- MgZnSe2 (R3m): PBE+D4 mean electron effective mass 0.12 electron masses
- TiSnS4 (C2/m): LDA density of states within about 0.4 eV of the Fermi level 0.255 states/eV per atom
- FeCoNi (P3m1), +1.5% (0001) biaxial strain: PBE volume 11.4 Å³ per atom
- CoHg5O6 (P3m1): PBEsol volume 15.9 Å³ per atom
- VPO5 (C2/m): HSE03 calculated band gap 3.04 eV
- Cs2FeGaS4 (C2): WC net magnetic moment 0.00 μB per atom
- Hf2Ga6C (Fm-3m): PBEsol density of states within about 0.2 eV of the Fermi level 0.613 states/eV per atom
- CrReS6 (P4/m), 5 GPa: r2SCAN density of states within about 0.2 eV of the Fermi level 0.407 states/eV per atom
- bismuth(III) telluride (R-3m), -2.25% (0001) biaxial strain: PBE+D3(BJ) lattice constant a 4.285 Å, lattice constant c 30.89 Å, density 8.120 g/cm³, mean distance to the nearest neighbour 3.084 Å, shortest distance from Bi to its first shell of neighbours 3.050 Å, longest distance from Bi to its first shell of neighbours 3.221 Å [experiment: unstrained Bi2Te3 (R-3m): density = 7.856 g/cm³; unstrained Bi2Te3 (tellurobismutite, R-3m): a = 4.395, c = 30.44 Å]
- K2VNbO6 (Pm): PBEsol volume 13.8 Å³ per atom
- Sr2NbSnO6 (P4/mmm): AM05 density of states within about 0.2 eV of the Fermi level 0.406 states/eV per atom
- VW4C5 (P-6m2): MACE-MPA-0 (machine-learned potential) volume 10.1 Å³ per atom